Compound  Symmetry  System  Method  Relative change in volume ΔV/V$_{0}$ [%]
ZrSn$_{2}$S$_{4}$Se$_{2}$  P3m1, no. 156  under 1 GPa  r2SCAN+D3(BJ)  -3.122
In7N3Sb4  R3  at 2 GPa  DFT-r2SCAN  -2.722
ordered Mg$_{0.5}$Zn$_{0.5}$Se  P$\bar{4}$m2, no. 115  under 6 GPa  DFT-r2SCAN  -8.253
CdPdAu$_{6}$  I4/mmm, no. 139  under 4 GPa  DFT-r2SCAN  -2.493
InGaAlN$_{3}$  P3m1, no. 156  under 5 GPa  DFT-r2SCAN  -2.670
smithsonite (zinc carbonate)  R$\bar{3}$c, no. 167  under 6 GPa  DFT-r2SCAN  -4.088
RbScO$_{2}$  P6$_{3}$/mmc, no. 194  under 3 GPa  DFT-HSE06  -2.678
InAl$_{2}$N$_{3}$  I$\bar{4}$m2, no. 119  under 10 GPa  DFT-r2SCAN  -4.767
Ca$_{3}$SSe$_{2}$  P$\bar{3}$m1, no. 164  under 1 GPa  DFT-r2SCAN  -1.726
ZnMoO4  I41/a  at 8 GPa  DFT-r2SCAN  -8.174
Zr$_{2}$AgAuZn$_{2}$  P$\bar{6}$m2, no. 187  under 5 GPa  DFT-r2SCAN  -3.740
ordered Sn$_{0.3}$Si$_{0.7}$  I$\bar{4}$m2, no. 119  under 1.5 GPa  DFT-r2SCAN  -1.917
Mg$_{5}$ZnO$_{6}$  P$\bar{6}$m2, no. 187  under 2 GPa  DFT-r2SCAN  -1.339
Sr$_{2}$Fe$_{2}$OSe$_{2}$F$_{2}$  I4/mmm, no. 139  under 4 GPa  DFT-r2SCAN  -4.981
ordered Sn$_{0.25}$Si$_{0.25}$Ge$_{0.5}$  P3m1, no. 156  under 1.5 GPa  DFT-r2SCAN  -2.139
Li$_{2}$HgBr$_{4}$  I$\bar{4}$2m, no. 121  under 1.5 GPa  DFT-r2SCAN  -8.568
B$_{3}$N$_{2}$P  I$\bar{4}$m2, no. 119  under 6 GPa  DFT-r2SCAN  -2.072
ordered AlP$_{0.5}$As$_{0.5}$  P$\bar{4}$m2, no. 115  under 2 GPa  DFT-r2SCAN  -2.256
In2Al3PAs4  I-4m2  at 2 GPa  DFT-r2SCAN  -2.630
Co$_{2}$NiAl  P4/mmm, no. 123  under 12 GPa  DFT-r2SCAN  -5.449
ScNiF$_{6}$  R$\bar{3}$, no. 148  under 3 GPa  DFT-r2SCAN  -9.295
2H-YCuO$_{2}$  P6$_{3}$/mmc, no. 194  under 2.5 GPa  DFT-r2SCAN  -1.928
B$_{2}$AsN  P$\bar{4}$m2, no. 115  under 4 GPa  DFT-r2SCAN  -1.870
magnesium boron nitride (Mg$_{3}$BN$_{3}$)  P6$_{3}$/m, no. 176  under 9 GPa  DFT-r2SCAN  -5.381